Computed values

* KErCl4 [C2/c]: r2SCAN+rVV10 shifted to the HSE06 gap (remark: 4f levels left out) onset of direct absorption at 1 per μm 6.61 eV, calculated onset above band gap 0.18 eV, onset of direct absorption at 10 per μm 6.79 eV, direct absorption at 589 nm 0.00 per μm, efficiency of an ideal solar cell 0.5 μm thick by direct absorption 0.0 %
* C2 Sn2 Ta1 Ti3 [P3m1, No. 156]: r2SCAN wavelength (dip in reflectance) 580 nm, reflectance (dip in reflectance) 44 %
* Ga1 Mo1 O8 Sr4 [Cmmm, No. 65]: r2SCAN+U shifted to the HSE06 gap calculated onset above band gap 0.74 eV, onset of direct absorption at 10 per μm 3.55 eV, direct absorption at 589 nm 0.028 per μm, efficiency of an ideal solar cell 0.5 μm thick by direct absorption 4.0 %
* Ga1 Nb2 [I4/mcm, No. 140]: r2SCAN formation energy -0.3 eV/atom
* Ca8Ag2Au [C2/m]: r2SCAN states at the Fermi level per eV per atom of its element (Ca 3d) 0.58, states at the Fermi level per eV per atom of its element (Ag 4d) 0.024, states at the Fermi level per eV per atom of its element (Au 5d) 0.023
* Al1 Co1 O6 Pa1 [P312, No. 149]: r2SCAN+U electrons per atom (filled shells, Pa 5f) 1.4, band centre from the valence band top (filled shells, Pa 5f) -1.98 eV, electrons per atom (filled shells, O 2p) 4.8, band centre from the valence band top (filled shells, O 2p) -2.54 eV
* La3 Pd4 Zn4 [Immm, No. 71]: r2SCAN wavelength (dip in reflectance) 450 nm, reflectance (dip in reflectance) 44 %
* Mg4 Mn9 O13 [R3m, No. 160]: r2SCAN+U shifted to the HSE06 gap refractive index at long wavelengths 1.97, electronic permittivity 3.88, refractive index at 589 nm 2.01, birefringence at long wavelengths 0.014, birefringence at 589 nm 0.017, Abbe number 31
* Nb1 Ta1 Zn4 [F-43m, No. 216]: r2SCAN plasma frequency 4.03 eV, rms Fermi velocity 4.95 ×10⁵ m/s, resistivity times mean free path 15.6 ×10⁻¹⁶ Ω m²
* HoRuGa3 [Pm-3m]: r2SCAN mean Bader basin volume (Ho) 15.4 Å³, mean Bader basin volume (Ru) 19.7 Å³, mean Bader basin volume (Ga) 16.9 Å³
* Ag2 Al3 Au8 [Cmmm, No. 65]: r2SCAN absorption of a small sphere in water (400 to 700 nm) 20 μm²/μm³, absorption of a small sphere in water (700 to 1350 nm) 2.7 μm²/μm³
* Fe4 Rh1 V1 [Cmmm, No. 65]: r2SCAN elastic constant (C11) 307 GPa, elastic constant (C12) 138 GPa, elastic constant (C13) 90.3 GPa, elastic constant (C22) 234 GPa, elastic constant (C23) 130 GPa, elastic constant (C33) 303 GPa
* Mo3 Nb1 [P4/mmm, No. 123]: r2SCAN reflectance (450 nm) 61 %, reflectance (550 nm) 60 %, reflectance (633 nm) 61 %, reflectance (650 nm) 62 %
* Ga2 La1 Zn6 [P4/mmm, No. 123]: r2SCAN quadrupole coupling size (Ga) 19.8 MHz, highest NQR line (Ga) 9.91 MHz
* C2 La1 Mn1 Ni1 [I-4m2, No. 119]: r2SCAN colour CIELAB (L*) 77, colour CIELAB (a*) -6, colour CIELAB (b*) 3, colour CIELAB (C*) 7
* Hf1 Ir2 Pt1 [P4/mmm, No. 123], 193Ir Mössbauer spectrum: r2SCAN isomer shift against Ir metal (Ir) 0.27 mm/s